Computed values

Crystal & Space group & Method & Shear modulus of elasticity [GPa] & Young modulus [GPa] \\
\hline
Ba6Sr4Ac2Cu3O6N6 & #71 & GGA-PBEsol & 35 & 91 \\
MnNiAl2 & #123 & r²SCAN & 77 & 188 \\
KTi12Sn2Bi4Sb8 & #191 & r²SCAN+rVV10 & 23 & 61 \\
ZrTiSn4 & F222 & r²SCAN+rVV10 & 59 & 146 \\
ScHfFeCoSi2 & #31 & r²SCAN & 92 & 227 \\
BaLuYSn2Se & Pmmn & r²SCAN+rVV10 & 32 & 82 \\
Ba6Zn2MnHfMo2O18 & #71 & r²SCAN+U & 68 & 176 \\
Li5Si2 & R-3m & r²SCAN+rVV10 & 38 & 87 \\
Ag6Ti2SnS9 & #146 & r²SCAN & 20 & 56 \\
V3RuPd4 & #47 & r²SCAN & 65 & 175 \\
V3Re4N6 & #187 & r²SCAN & 247 & 609 \\
MnGaSbO6 & #102 & r²SCAN+U & 120 & 305 \\
Li2Si4O9 & #2 & r²SCAN & 38 & 93 \\
TiTa(PO4)3 & #148 & r²SCAN & 45 & 113 \\
BeAl2SiN4 & #33 & r²SCAN & 150 & 367 \\
Zr4Se3S5 & R3m & r²SCAN+rVV10 & 29 & 72 \\
Be2GeSiAs4 & C2 & r²SCAN+rVV10 & 61 & 147 \\
Cs2Na10Pt13Cu10 & #12 & r²SCAN & 25 & 61 \\
ScCoGe & #62 & r²SCAN & 77 & 190 \\
Ca2U2O7 & #227 & r²SCAN & 60 & 152 \\
Ti10Si3B17 & Cmcm & r²SCAN & 225 & 510 \\
PbNi2Re2TeO14 & P3 & r²SCAN+U+rVV10 & 31 & 78 \\
Ba4MgAu5 & #11 & r²SCAN & 13 & 34 \\
Sc4GeN3 & P63/mmc & r²SCAN & 120 & 289 \\